Computed values

formula & case & theory & remark & E$_{ads}$ = E(surface + reactant) − E(surface) − E(reactant) [eV] & reaction energy from separated reactants to product [eV] & reaction energy ΔE at the best site identified (product minus isolated reactants) [eV] \\
\hline
(101)-oriented α-cristobalite SiO$_2$ with 4.9 single surface silanol groups per square nanometer & etch step (*NH)(*O)2SiF + HCl(g) → (*NH)(*O)SiClF + *OH (HCl breaking the Si-O back bond; NH in place of one of the site's O neighbours), 1.63 nm² surface cell & rev-vdW-DF2//r²SCAN+rVV10 & not checked against measurements & -0.33 & 0.81 & 0.13 \\